{"compound": "gas-phase ion-pair formation e⁻ + GeCl2(PMe3) → GeCl2⁻ + PMe3⁺ + e⁻", "method": "B2GP-PLYP-D3(BJ)//ωB97X-D3(BJ)", "remark": "not checked against measurements", "thermochemical threshold energy at 0 K [eV]": 7.48}
{"compound": "free-standing Hf0.5Zr0.5O2 slab (parent phase: polar orthorhombic Pca21, orientation: (011), cation layers: 8)", "system": "c as the polar axis, Hf layers alternating with Zr layers, each surface carrying 2 adsorbed H2O per 37 Å²", "method": "r²SCAN+rVV10", "remark": "not checked against measurements; it may have no barrier to the lower form; only metastable", "mean cation Bader charge in cation layer 7 (counted from the polarization's positive face) [e]": 2.66, "mean cation Bader charge in cation layer 8 (counted from the polarization's positive face) [e]": 2.68}
{"compound": "CH3C(C)(CH2)NH2/Co(0001) adsorption system", "method": "rev-vdW-DF2", "net Bader charge on the adsorbate [e]": -0.75, "work function change on adsorption (one adsorbate per 0.85 nm²) [eV]": -1.30, "highest harmonic wavenumber of the adsorbate [cm-1]": 3394}
{"compound": "polar orthorhombic (Pca21) ZrO2 with Al on 6.25% of the cation sites, compensating vacancies on 1.56% of the O sites and uncompensated vacancies on 1.56% of the O sites", "system": "stress-free, one quasi-random Zr30Al2O62 cell, uniform polarization reversal with oxygen crossing the cation planes, through Pbcm", "method": "DFT (LDA)", "remark": "the same calculation in r2SCAN+rVV10 missed its lab check; real films switch at far lower fields", "intrinsic coercive field from the path's steepest slope (forward) [MV/cm]": 15.9, "intrinsic coercive field from the path's steepest slope (backward) [MV/cm]": 13.3}
{"compound": "h-BN", "system": "boron vacancy (VB), experimental lattice parameters, q = -1, S = 1, approximately D3h symmetry", "method": "hybrid DFT (HSE06)", "remark": "such values missed their lab check; not corrected for spin contamination", "zero-field splitting D (spin-spin part only) [MHz]": 2690, "size of the zero-field splitting E (spin-spin part only) [MHz]": 0.00}
{"compound": "alpha-quartz O2Si", "system": "germanium dopant on a silicon site neighboring a native oxygen interstitial (Ge_{Si}–O_{i}), charge 0, C1 symmetry, local vibrational mode: the only one, an asymmetric O-O-Si stretch, in a phonon gap", "method": "DFT (r2SCAN)", "share of the mode's kinetic energy (on the defect's O)": 0.50, "share of the mode's kinetic energy (on an O 1.48 Å from the defect's O)": 0.34, "share of the mode's kinetic energy (on a Si 1.65 Å from the defect's O)": 0.10, "angle of the motion from the c axis (for the defect's O) [degrees]": 27}
{"compound": "non-crystalline Al2O3 with 7.2 surface OH groups per square nanometer", "system": "WCl5 adsorbed on a full inhibitor layer of bis(dimethylamino)dimethylsilane (bound by SiMe2(NMe2)2 + H* → SiC4H12N* + C2H7N; 1.8 per nm²), less one molecule per cell,, 1.11 nm² supercell", "method": "r²SCAN+rVV10", "remark": "one patch of a glass that a learned potential made; the slab has a lower form", "shortest distance from the molecule's Cl to the surface's H [Å]": 2.50, "shortest distance from the molecule's W to the surface's O [Å]": 2.11, "height of the precursor's W above the undisturbed layer's top heavy atom [Å]": -0.3, "net Bader charge of the adsorbed molecule [e]": -0.17}
{"compound": "thermal ALD of Mo on Mo(110) from Mo(PhEt)2, then N2H4", "system": "doses: 10 Pa for 2 s then 100 Pa for 10 s, with 5 s purges, PhEt: ethylbenzene", "method": "a mean-field microkinetic model on rev-vdW-DF2 (worse than guessing on published processes)", "remark": "this model missed its lab check; the model has no sink for the precursor's carbon, so any that stays limits growth; saturation is unsure, as dense layers rebuild the surface; no growth of Mo, with solid MoC favoured; that may be false, as this functional puts deposition too far uphill", "net Mo growth per cycle (400 °C) [atoms/nm²]": 0.024}
{"compound": "amorphous Si3N4 with 4.3 NH2 and 4.3 NH per nm²", "system": "reaction [C5HF6O2]* + MoCl5 → Cl* + [C5HF6O2]MoCl4 at a full inhibitor layer of hexafluoroacetylacetone (enol) (bound by Hhfac + NH2* → C5HO2F6* + NH3; 1.7 per nm²), less one molecule per cell,, 1.16 nm² cell, gas at 10 Pa", "method": "transition-state theory on rev-vdW-DF2//r²SCAN+rVV10", "remark": "not checked against measurements; a higher saddle may lie on the way; its edge-sharing tetrahedra may be unusually reactive; one patch of a glass that a learned potential made; other bonds change too; the slab has a lower form; with estimated vibrations", "log10 of the net rate per site in s⁻¹, ignoring competing reactions (250 °C)": -9.8, "log10 of the net rate per site in s⁻¹, ignoring competing reactions (400 °C)": -7.9, "log10 of the net rate per site in s⁻¹, ignoring competing reactions (550 °C)": -6.6}
{"compound": "zinc blende AlN with Zn on 12.5% of the cation sites and Si on 12.5% of the cation sites", "system": "stress-free, one quasi-random Al36Zn6Si6N48 cell", "method": "r²SCAN+rVV10", "remark": "the same calculation in HSE06 missed its lab check", "computed band gap (counting any defect levels) [eV]": 2.81}
{"compound": "GaN(10-10) with Ga-NH2 and N-H surface groups, one on each top Ga and N atom", "system": "reaction N-H* + GaMe3 → N-GaMe2* + CH4 (first ligand exchange), 0.99 nm² surface cell", "method": "ωB97M-V//r²SCAN+rVV10", "remark": "r2SCAN+rVV10 missed its lab check on barriers; a higher saddle may lie on the way", "activation barrier (from the adsorbed state) [eV]": 1.63, "transition-state energy (relative to the separated reactants) [eV]": 0.47, "reverse barrier (from the adsorbed products) [eV]": 1.98, "overall barrier (largest rise from any state to a later one, desorption included) [eV]": 1.63}
{"compound": "monoclinic HfO2", "space_group": "P2_1/c, #14", "system": "interstitial boron atom (B_{i}), charge -1, C1 symmetry, atom: the defect's B, with 1 O and 3 Hf as neighbours", "method": "DFT (r2SCAN)", "on-site force constant (stiffest axis, with all other atoms held) [eV/Å²]": 31.9, "on-site force constant (middle axis, with all other atoms held) [eV/Å²]": 16.2, "on-site force constant (softest axis, with all other atoms held) [eV/Å²]": 6.18}
{"compound": "hydroxylated β-Ga2O3(010), with 5.8 terminal OH and 5.8 bridging OH per nm²", "system": "reaction O-GaMe2* + N2O → O-GaMe(OMe)* + N2 (oxidant's insertion; following O-H* + GaMe3 → O-GaMe2* + CH4; the grafted Ga is bonded to one O and one OH of the surface), 1.37 nm² cell", "method": "RPBE//r²SCAN+rVV10", "remark": "not checked against measurements", "adsorption energy before reaction (negative if bound) [eV]": 0.31, "reaction energy (from the separated reactants to the separated products) [eV]": -2.57, "reaction energy (from the separated reactants to the separated products, at the best site found) [eV]": -2.77, "reaction energy (from the separated reactants to the adsorbed products, before desorption) [eV]": -2.24, "desorption energy of the gaseous product [eV]": -0.32}
{"compound": "pristine RuAl(110)", "system": "surface Ru atom (bonded to 6 Al and 4 Ru, and to Si and Cl of the adsorbate; 0.2 Å above the adsorbate-free surface's top heavy atom; one of 2 alike) beside reacted SiMe2Cl2 (split into C2H6Si (on Ru) and 2 × Cl (on Al and Ru)), adsorbed at a surface density of 1.00 × 10¹⁴ per cm²", "method": "r²SCAN+rVV10", "remark": "other products may be lower", "shortest bond length Ru-Al [Å]": 2.56, "longest bond length Ru-Al [Å]": 2.71, "shortest bond length Ru-Ru [Å]": 2.84, "longest bond length Ru-Ru [Å]": 3.12, "bond length Ru-Si (to the adsorbate) [Å]": 2.39, "bond length Ru-Cl (to the adsorbate) [Å]": 2.50}
{"compound": "3C-SiC", "space_group": "F-43m", "system": "Rh on C's site, charge +1, no free-carrier scattering, 1e20 defects/cm³", "method": "PBEsol (partly with r²SCAN force constants) + T-matrix and Boltzmann transport", "remark": "the same calculation in r2SCAN missed its lab check on dopants that give free carriers; the defect's scattering is probably a little low; may not be converged in the phonon mesh; from a small supercell, whose images affect the defect strongly", "lattice thermal conductivity at 200 K [W/(m K)]": 240, "lattice thermal conductivity at 400 K [W/(m K)]": 158, "lattice thermal conductivity at 600 K [W/(m K)]": 117}
{"compound": "Al-doped rutile TiO2 with 2 Al replacing Ti and 1 O vacancy per 8 formula units", "system": "lowest-energy configuration found, (100) film under +1% biaxial strain, space group P1, ideal rutile axes, single domain, 0 K, constant strain", "method": "r²SCAN+rVV10 with PBEsol's Born charges and ε∞", "remark": "this method missed its lab check; undoped rutile TiO2 comes out much too soft", "mean static permittivity": 45.2, "static permittivity normal to the film": 28.5, "static permittivity along a": 28.6, "static permittivity along b": 30.0, "static permittivity along c": 76.9}
{"compound": "the reaction BH2Cl* → BH2* + Cl* on Ir(111)", "method": "rev-vdW-DF2", "remark": "this method missed its lab check; the barrier may be far too high, as the path may not begin at the reactant's lowest pose; further bonds break past the saddle", "activation barrier from the adsorbed reactant [eV]": 1.17, "energy of the transition state relative to the gas-phase reactant [eV]": -0.90}
{"compound": "polar o-HfO2 with 3.12% of the cations replaced by Mg and 1.56% of the O sites left vacant as compensation", "system": "biaxially strained (0%) (111) film, one Hf31MgO63 special quasi-random supercell, monodomain state, direction 1 the long axis and direction 3 the polar axis, with P measured from fluorite", "method": "DFT (LDA)", "remark": "not checked against measurements", "elastic constant C44 [GPa]": 89, "elastic constant C55 [GPa]": 92, "elastic constant C66 [GPa]": 131}
{"compound": "reaction Cu(acac)2* → Cu(CH3C(O)CHC(CH2)O)(acac)* + H* on Al-terminated θ-CuAl2(001)", "system": "acac: acetylacetonate", "method": "harmonic transition-state theory on rev-vdW-DF2", "remark": "this method missed its lab check on barriers; a bond is so stretched that an adsorbate may be little more than its pieces; it probably has a faster way to split", "log10 of the forward rate constant in s⁻¹ (200 °C)": 4.6, "log10 of the forward rate constant in s⁻¹ (300 °C)": 6.1, "log10 of the forward rate constant in s⁻¹ (400 °C)": 7.2}
{"compound": "H2SO4-assisted hydrolysis of the Si–N bond in the silicon nitride cluster model Si(NHSiH3)2F-NHSiH3 in aqueous solution", "system": "extra explicit H2O: 3, etchant: 1 mol/L, preassociated, mechanism: associative", "method": "ωB97M-V/SMD//B3LYP-D4", "remark": "this method missed its lab check", "electronic energy of the sixth transition state relative to the separated reactants (Si-N breaks) [kJ/mol]": -47.9, "electronic energy of the product complex relative to the separated reactants [kJ/mol]": -124.6}
{"compound": "amorphous In-Ga-Zn-O (In:Ga:Zn = 4:2:3)", "system": "In atom (bonded to 5 O; 3.55 Å from the defect) at an O vacancy (charge 0; the missing O was bonded to 1 In, 1 Ga and 1 Zn; nearest metals Ga at 1.5 Å, In at 1.7 Å, Zn at 2.3 Å, In at 3.2 Å and Zn at 3.4 Å)", "method": "DFT (r2SCAN)", "remark": "not checked against measurements; a learned potential made the glass; with the core hole its sign may differ", "initial-state In 1s binding-energy shift (relative to its element's mean in the defect-free film) [eV]": -0.07, "initial-state In 1s binding-energy shift (relative to the same atom without the defect) [eV]": 0.11}
{"compound": "zinc-blende GeSi", "space_group": "F-43m, #216", "system": "manganese dopant on a silicon site (MnSi), ordered configuration, charge state 0, spin S = 3/2", "method": "PBEsol (partly with r²SCAN force constants) + T-matrix and Boltzmann transport", "remark": "the same calculation in r2SCAN missed its lab check; leaves out scattering by the defect's spin or reorientation; rough, as it's largely extrapolated to long waves; rough, as its electronic state depends on the k-points; the real, disordered material conducts heat much less well", "lattice thermal conductivity at 300 K (1e21 defects/cm³) [W/(m K)]": 7.68}
{"compound": "amorphous In-Ga-Zn oxide (In:Ga:Zn = 2:3:1)", "system": "O atom (neighbours Ga at 1.81 Å (which has 3 O), Ga at 1.87 Å (4 O), In at 2.25 Å (5 O); 2.86 Å from the defect) at an O vacancy (charge +1; the missing O was bonded to 2 Ga and 1 Zn; nearest metals Ga at 1.8 Å, Ga at 1.8 Å, Zn at 2.7 Å, Ga at 3.5 Å and Zn at 3.5 Å)", "method": "LAK on r²SCAN geometries", "remark": "a learned potential made the glass; this form is never the stable one in HSE06", "net s spin on the atom (in its PAW sphere) [electrons]": 0.003, "net p spin on the atom (in its PAW sphere) [electrons]": 0.068}
{"compound": "clean (0001) surface of ruthenium", "system": "reaction MoO2Cl2 → MoO2Cl* + Cl* at a full inhibitor layer of 3-hexyne (bound by hexyne → C6H9* + ½ H2; 3.2 per nm²), less one molecule per cell,, 1.57 nm² surface unit cell, gas-phase pressure of 10 Pa", "method": "transition-state theory on rev-vdW-DF2//r²SCAN+rVV10", "remark": "not checked against measurements; from a constrained structure, not a true saddle; the top may be a constrained point on the way into the layer; with estimated vibrations", "log10 of the net rate per site in s⁻¹, ignoring competing reactions (250 °C)": 1.5, "log10 of the net rate per site in s⁻¹, ignoring competing reactions (400 °C)": 1.2, "log10 of the net rate per site in s⁻¹, ignoring competing reactions (550 °C)": -0.4}
{"compound": "Mo–Ru pair (neutral atoms, isolated)", "system": "lowest state found, classical two-body scattering using the repulsive portion of V(R), COM collision energy", "method": "scalar-relativistic CCSD(T)", "remark": "not checked against measurements; less sure, as one determinant describes the pair poorly", "momentum-transfer cross section (at 100 eV) [Å²]": 4.38, "momentum-transfer cross section (at 300 eV) [Å²]": 2.97, "momentum-transfer cross section (at 1000 eV) [Å²]": 1.76, "momentum-transfer cross section (at 3000 eV) [Å²]": 0.943}
{"compound": "two H at a single O vacancy site in amorphous Ga Zn oxide with Ga and Zn in the atomic ratio 5:1", "system": "average over sites", "method": "HSE06 (relaxed in HSE06) + transition-state theory with r²SCAN prefactors", "remark": "a learned potential made the glass; not checked against measurements", "log10 of the lowest-barrier hop's rate per second (charge 0, from two H on metals to one H on metal and a hydroxyl, at 100 °C)": -5.4, "log10 of the lowest-barrier hop's rate per second (charge 0, from two H on metals to one H on metal and a hydroxyl, at 250 °C)": -0.1, "log10 of the lowest-barrier hop's rate per second (charge 0, from two H on metals to one H on metal and a hydroxyl, at 400 °C)": 2.9}
{"compound": "free-standing (001) slab of monoclinic (P21/c) ZrO2 with 2 cation layers", "system": "lateral cell dimensions optimized, as-cut areas used, no adsorbates", "method": "PBEsol on r²SCAN+rVV10 geometries", "remark": "not checked against measurements; the film left that phase as it relaxed, and what it became depends on the search", "excess energy per surface area (mean of both faces, relative to the crystal) [J/m²]": 0.756, "energy relative to the bulk monoclinic (P21/c) phase [meV per cation]": 633.5, "magnitude of the difference between its faces' vacuum levels [eV]": 0.00}
{"compound": "bare Pt(111)", "system": "one impact of a neutral 6.8 eV Xe atom, incident at 30° from the normal, on a line that passes 0.68 Å from Pt at the top and 1.95 Å from Pt at the top, slab at 0 K, at the moment of the greatest force on the projectile", "method": "PBEsol on r²SCAN geometries", "remark": "not checked against measurements; one trajectory, not a mean", "potential energy (relative to the slab at rest and the projectile far away) [eV]": 3.54}
{"compound": "the gas-phase dissociation Mo(CO)2(NO) → Mo(CO)2 + NO", "method": "r²SCAN-D4//ωB97X-D3(BJ)", "remark": "not checked against measurements; a ground state's spin is unsure", "bond dissociation energy at 0 K [eV]": 3.17}
{"compound": "CaMgPb", "space_group": "Pnma, #62", "system": "geometry optimized at the r²SCAN level, axis convention b < a < c", "method": "LAK", "remark": "its Fermi surface is small, so slight doping could change this greatly", "mean Fermi velocity [×10⁵ m/s]": 3.26}
{"compound": "unsaturated Si bond on an Si atom bonded to one Ge, one O and one Si near the interface of HfO2/SiO2 on Si0.75Ge0.25(001) with the in-plane lattice constant of Si", "system": "0.6 Å into the Si0.75Ge0.25 from interface 1, the upper (001) face of Si0.75Ge0.25 against SiO2, total charge 0, reaction: Si• + HF → Si-F + H", "method": "hybrid DFT (HSE06)", "remark": "one path at one site in one model; the released atom ends up bonded, not free; an end point may not be fully relaxed; not checked against measurements", "reverse barrier [eV]": 1.80}
{"compound": "gas-phase dissociation GeCl3(OEt)⁺ → GeCl2(OEt)⁺ + Cl", "method": "ωB97M-V//ωB97X-D3(BJ)", "remark": "not checked against measurements; the ion is at best metastable", "dissociation energy at 0 K [eV]": 1.73}